- WSe2, tungsten recoil atom, 2H structure, 6-fold Se coordination, 150 atoms per simulation cell, 0 K, r2SCAN+rVV10 lattice, initial velocity ≈3° from [0001] and 48° from one of the atom's outgoing bond vectors, along a line missing the Se 4.9 Å ahead by 0.2 Å, single 17.2 eV recoil event: r2SCAN molecular dynamics time of the highest potential energy 189.3 fs, distance of the struck atom from its site (at the highest potential energy) 2.95 Å, closest Se-Se approach in the cell 2.60 Å, closest Se-W approach in the cell 2.13 Å, closest W-W approach in the cell 2.95 Å